Simulation summary

Formula, Space group, Case, Theory, Remark, Result
face-centered cubic Ir, -, "migration of the Mn_Ir–V_Ir pair, path: the lowest for long-range travel", r²SCAN, a rival form or path lies close; the same calculation in PBEsol missed its lab check, "minimum eigenvalue of ΔP_ij = P_ij(saddle) − ⟨P_ij(ground state)⟩, averaged over orientations, P being the elastic dipole tensor (positive for expansion) -3.0 eV; middle principal value of the elastic dipole difference between the transition state and the orientational average of the ground state, positive for expansion 3.8 eV; max. principal value of the migration dipole tensor, transition state minus orientational average of the ground state (> 0 for expansion) 15.8 eV"
bare Ru(0001) versus amorphous SiO2 with 4.1 F per nm², -, "initial uptake of tricarbonyl(trimethylenemethane)ruthenium after the inhibitor aniline (100 Pa; a full layer wherever it stays), P_prec = 10 Pa", transition-state theory on optB88-vdW//r2SCAN+rVV10 (no better than guessing on published processes), "r2SCAN+rVV10 missed its lab check on sticking probabilities; first steps on ideal surfaces, not a film's selectivity; one patch of a glass that a learned potential made; the slab has a lower form; this approach missed its lab check on selectivity; uptake on Ru(0001) may be too high; uptake on fluorinated SiO2 may be too low", log10 of the uptake rate on Ru(0001) over that on fluorinated SiO2 (150 °C) 19.2; log10 of the uptake rate on Ru(0001) over that on fluorinated SiO2 (250 °C) 16.2; log10 of the uptake rate on Ru(0001) over that on fluorinated SiO2 (350 °C) 14.2
[Co(C6H5N3)(H2O)5]2+ (solvent: water), -, "octahedral, quartet, ligand bound by 1 ring N, protonated at ring N; ligand, in any protonation state: benzotriazole", B3LYP-D4/C-PCM with 12 explicit outer waters, -, mean cobalt–ring nitrogen bond length 2.135 angstrom; Co–water bond distance (avg.) 2.148 angstrom; H-bond count with outer waters (solute as donor) 11; number of solute–outer water hydrogen bonds with the solute as acceptor 4
gas-phase dissociative ionization e⁻ + Rh(MeCp)(C4H6) → Rh(C4H6)⁺ + MeCp + 2 e⁻, -, ligand: butadiene, PBE0-D3(BJ)//ωB97X-D3(BJ), not checked against measurements, thermochemical onset at 0 K 10.48 eV
In(OH2) + H⁻ channel of DEA to gaseous InH(OH2), -, -, CCSD(T)//ωB97X-D3(BJ), not checked against measurements, thermochemical onset at 0 K 1.88 eV
formation of RuH(SiHCl2)(tmm)(CO)2 from Ru(tmm)(CO)2 and SiH2Cl2 via gas-phase oxidative addition, -, tmm: trimethylenemethane, ωB97X-D3(BJ), "a species has a lower, rearranged form; the bond is only partly broken in the product", ΔS of reaction at 1 bar and 298 K -179.1 J/(mol K); vibrational zero-point term in Δ_rH 6.6 kJ/mol
"loss of one Cl atom from adsorbed SiClCH2CHCH2 to the Co/Si-terminated CoSi(100) surface, leaving SiCH2CHCH2* and Cl*", -, -, r2SCAN+rVV10//rev-vdW-DF2, not checked against measurements; the slab's lower magnetic state isn't used, "surface reaction energy ΔE, each adsorbate in its own cell 0.32 eV"
product complex of the gas-phase silylation Hf(N(CH3)2)4 + SiH4 → Hf(N(CH3)2)3(SiH3) + HN(CH3)2, -, in the singlet electronic state, PBE0-D3(BJ)//ωB97X-D3(BJ), not checked against measurements, 298 K enthalpy referenced to the isolated reactants 6.9 kJ/mol
(101) surface of α-cristobalite SiO2 with a single-silanol density of 4.9 nm⁻², -, "surface O atom (bonded to Si, and to W of the adsorbate; 0.1 Å below the adsorbate-free surface's top heavy atom) beside the adsorbed product of the step O-WF5* + Si2H6 → O-WHF4* + SiH2(SiH3)F (earlier: WF6 binds at O-H and loses F as HF), adsorption density 0.61 nm⁻²", r2SCAN+rVV10, the product may have lower forms, bond distance R(O–Si) 1.64 angstrom; interatomic distance of the O-W bond (substrate to adsorbate) 1.85 angstrom
product complex of the gas-phase reaction Si(CH3)3(OCH3) + Si(OH)3(Si(OH)3) → Si(CH3)3(Si(OH)3) + Si(OH)3(OCH3), -, "singlet; second reactant: a molecular model of an oxygen vacancy, which is an Si-Si bond; surface modeled: silica", ωB97X-D3(BJ), -, Si–O separation for the bond that undergoes scission in the reaction 4.42 angstrom; Mayer bond order (MBO) of the Si–O bond cleaved during the reaction 0.00; length of the Si-Si bond cleaved in the reaction 4.35 angstrom; Si–Si Mayer bond order (breaking bond) 0.00; interatomic distance for the Si-Si bond made in the reaction 2.33 angstrom; bond order (Mayer) of the Si-Si bond created by the reaction 0.89
conversion of surface-bound H2O to surface-bound OH and one H adatom on Ru(10-15) with acac preadsorbed at an areal density of 1.8 nm⁻², -, "1.69 nm² cell, acac: acetylacetonate", harmonic transition-state theory on rev-vdW-DF2, "this method missed its lab check on clean surfaces' barriers; the barrier may be far too high, as the path may not begin at the reactant's lowest pose; any barrier to entering the layer is left out", "common logarithm of the reaction probability per surface collision from the gas phase at 300 °C, layer blocking not included -0.9"
amorphous In-Ga-Zn oxide (In:Ga:Zn = 3:1:2), -, "In atom (bonded to 6 O; 3.39 Å from the defect) at an O vacancy holding two H (charge 0; as two H on metals; the missing O was bonded to 2 In and 1 Ga; nearest metals Ga at 1.8 Å, In at 2.1 Å, In at 2.4 Å, Ga at 3.4 Å and Zn at 3.5 Å)", LAK on r2SCAN geometries, "such values missed their lab check, which had only other elements; a learned potential made the glass", C_Q(¹¹⁵In) 266 MHz
NH3-assisted hydrolysis of the Si–Si bond in the silicon cluster model Si(OH)3-SiH3 in aqueous solution, -, "3 added explicit waters, c(etchant) = 1 mol/L, along the associative path", r2SCAN-D4/SMD//B3LYP-D4, this method missed its lab check; the change with temperature is unreliable, log10(k_Eyring/s⁻¹) per bond at 80 °C with 1 mol/L etchant 3.4
"F⁻-assisted aqueous reaction Si(OH)3-N(SiH3)2 + H2O (Si–N cleavage, silicon nitride cluster model)", -, "plus 3 explicit H2O, etchant conc. 1 M, proceeding associatively on a path other than the lowest found", ωB97M-V/C-PCM//B3LYP-D4, this method missed its lab check; ωB97M-V's Si-N barriers are far below those from measured etch rates, "effective activation Gibbs energy at 25 °C (maximum rise above the lowest preceding minimum, reactants included) 101.2 kJ/mol"
the gas-phase dissociative electron attachment e⁻ + GeMe(OMe)3 → Ge(OMe)3⁻ + CH3, -, -, r2SCAN-D4//ωB97X-D3(BJ), not checked against measurements, thermochemical onset at 0 K 0.69 eV
H-terminated Si(100)-(2×1) (one H per dimer atom), -, "O atom (in CH3O2; bonded to C, and to Si of the surface) of reacted HCOOH (turned into CH3O2 (with H from the slab, on Si)), adsorption density 0.85 nm⁻²", HSE06 ΔSCF on r2SCAN+rVV10 geometries, other products may be lower, "E_B(O 1s) (adsorbate-free surface E_vac = 0, calibrated to one experimental line) 536.43 eV"
interstitially incorporated C close to where the SiO2 film meets the 4H-SiC(1-100) substrate, -, "defect bonded to 1 O and 1 Si at q = +2 and to 1 O and 2 Si at q = -2, located in amorphous SiO2 5.7 Å from interface 1", r²SCAN, one site in one model; a lower electronic state wasn't relaxed; includes a wider rearrangement of the stack; the defect moves or rebonds away from this site; the same calculation in HSE06 missed its lab check, "effective electron correlation energy, U_eff, of the defect in charge state -1 0.76 eV"
monoclinic ZrO2, "P21/c, monoclinic", "titanium atom occupying a zirconium lattice site, charge +1, spin 1/2, about C1 symmetry, nucleus: Zr with 7 O at 2.04 to 2.26 Å, 2.26 Å from the atom with the most spin", DD-PBE0 on HSE06 geometries, "hardly checked against measurements for such a metal; a lower, rearranged state exists; the isotropic part is numerically unsure by about 3 MHz; the isotropic part lacks core polarization", a_iso(⁹¹Zr) 7.93 MHz
monoclinic indium gallium zinc oxide (InGaZnO4), "P2/m, monoclinic", "indium on the gallium site, row-ordered Ga/Zn, charge state 0", r²SCAN, -, atoms-in-molecules (AIM) charge of one indium atom 0.0 Å from the defect's center 1.89 e; q_Bader(O) averaged over 4 atoms 2.1 Å from the defect center -1.29 e; atoms-in-molecules (AIM) charge of one oxygen atom 2.2 Å from the defect's center -1.30 e; atoms-in-molecules (AIM) charge of one gallium atom 3.1 Å from the defect's center 1.93 e; q_Bader(Zn) averaged over 2 atoms 3.2 Å from the defect center 1.33 e; q_Bader(Ga) averaged over 2 atoms 3.4 Å from the defect center 1.92 e
one H2 molecule on free-standing graphene with a divacancy whose 4 rim atoms are replaced by O, -, -, transition-state theory on HSE06-D3(BJ) on r2SCAN+rVV10 geometries, "not checked against measurements; rough, by a factor of ten or more; no tunnelling", log10 of the number of permeation-barrier crossings per pore per second from feed gas at 1 bar and 25 °C -31.7; log10 of the number of permeation-barrier crossings per pore per second from feed gas at 1 bar and 400 °C -10.4
gas-phase silylation reaction TiI4 + Si2H6 → Ti(SiH3)I3 + SiH3I, -, -, transition-state theory with Eckart tunneling on CCSD(T)//ωB97X-D3(BJ), "not checked against measurements; its basis overbinds saddles with such heavy atoms, so the barrier is probably too low", log₁₀ of the rate coefficient in cm³ molecule⁻¹ s⁻¹ at 100 °C in the high-pressure limit -37.2; log₁₀ of the rate coefficient in cm³ molecule⁻¹ s⁻¹ at 200 °C in the high-pressure limit -32.3; log₁₀ of the rate coefficient in cm³ molecule⁻¹ s⁻¹ at 300 °C in the high-pressure limit -29.1; log₁₀ of the rate coefficient in cm³ molecule⁻¹ s⁻¹ at 400 °C in the high-pressure limit -26.9
the aqueous cleavage of the Si-O bond of Si(OSiH3)2(OH)-OSiH3 (a cluster model of SiO2) by water (helped by H2PO4⁻), -, "3 further explicit waters, etchant at 1 mol/L, an alternative to the lowest path found, associative path", PBE0-D3(BJ)/SMD//B3LYP-D4, this method missed its lab check, "effective activation Gibbs energy at 25 °C (maximum rise above the lowest preceding minimum, reactants included) 62.2 kJ/mol"
"TS2 (Si–O hydrolysis assisted by H2SO4, SiO2 model cluster SiF3-OSiH3, aqueous phase)", -, "3 further explicit waters, etchant at 1 mol/L, its parts already together, associative path; at this point: H transfer", ωB97M-V/SMD//B3LYP-D4, -, Wiberg bond order between the central Si and the leaving O 0.71; IAO-derived charge of the silicon center 2.02 e; IAO atomic charge on the departing O atom -1.02 e
orthorhombic scandium silicide (ScSi), "Cmcm, orthorhombic", scandium on the silicon site, RPBE + dilute-defect thermodynamics, not checked against measurements, apparent activation energy of defect formation at 300 °C in the perfectly stoichiometric compound 3.91 eV; effective formation energy at 300 °C with 0.2 at.% excess Sc 0.04 eV; effective formation energy at 300 °C with 0.2 at.% excess Si 6.56 eV
rhombohedral lead zirconium titanium oxide (Pb2ZrTiO6), "R3m, rhombohedral", molybdenum in an interstitial position, r²SCAN, the spin is unsure; a lower state may be missing; this charge state isn't settled, "local magnetic moment on the Mo atom in charge state +5, within its PAW sphere 0.74 μB; local magnetic moment on the Mo atom in charge state +4, within its PAW sphere 1.52 μB; local magnetic moment on the Mo atom in charge state +3, within its PAW sphere 2.25 μB; local magnetic moment on the Mo atom in charge state +2, within its PAW sphere 2.67 μB; local magnetic moment on the Mo atom in charge state +1, within its PAW sphere 2.17 μB; local magnetic moment on the Mo atom in charge state 0, within its PAW sphere 1.39 μB"
monolayer WS2, -, "etch step ClF3(g) → ClF2 (near the surface, with no covalent bond to it) + F (on 1 S), where the ClF2 is held as an anion (ClF3 breaking its Cl-F bond), simulation cell of 1.39 nm²", rev-vdW-DF2//r2SCAN+rVV10, not checked against measurements, barrier height ΔE‡ above the adsorbed pre-reaction complex 0.18 eV; E(TS) − E(separated reactants) -0.21 eV; backward barrier 0.12 eV; ΔE‡_overall (maximum of E_j − E_i with state j after state i) 0.18 eV
gaseous RhCl2(NH2), -, name: amidodichlororhodium, r2SCAN-D4//ωB97X-D3(BJ), not checked against measurements, first VDE of the corresponding monoanion 2.98 eV
isolated neutral Be–La atom pair, -, "lowest-lying state found, classical elastic scattering, repulsive part of the interaction, vs. relative kinetic energy", scalar-relativistic MP2, "not checked against measurements; less sure, as one determinant describes the pair poorly", momentum transfer cross-section σ_mt at a collision energy of 100 eV 2.76 Å²; momentum transfer cross-section σ_mt at a collision energy of 300 eV 1.45 Å²; momentum transfer cross-section σ_mt at a collision energy of 1000 eV 0.640 Å²; momentum transfer cross-section σ_mt at a collision energy of 3000 eV 0.262 Å²
the gas-phase dissociative ionization e⁻ + HNsBu2 → CH3CH2CH(CH3)NH + CH3CHCH2CH3⁺ + 2 e⁻, -, parent molecule: di-sec-butylamine, ωB97M-V//ωB97X-D3(BJ), -, thermochemical onset at 0 K 10.52 eV
t-phase Hf0.5Zr0.5O2 (space group P42/nmc) with 6.25 cation% Ce, -, "-3% biaxial strain relative to the polar phase's (001) plane, lowest-energy orientation for this phase, one Hf15Zr15Ce2O64 SQS cell", r²SCAN, not checked against measurements, shortest pseudocubic lattice parameter 4.926 angstrom; median of the three pseudocubic lattice parameters 5.127 angstrom; longest pseudocubic lattice parameter 5.281 angstrom
"Al(CH3CH(CH2)CH3)Br2(ad) → Al(CH3CH(CH2)CH3)Br(ad) + Br(ad) (γ-TiAl(110) slab, Al termination)", -, -, r2SCAN+rVV10//rev-vdW-DF2, the same calculation in rev-vdW-DF2 missed its lab check; the slab's lower magnetic state isn't used; the top lies below the separated reactants or products, activation energy (E_a) relative to the adsorbed reactant state 0.13 eV; TS energy vs. gas-phase reactant -1.94 eV
ReOF2 + F⁻ channel of DEA to gaseous ReOF3, -, -, r2SCAN-D4//ωB97X-D3(BJ), not checked against measurements, thermochemical onset at 0 K 1.06 eV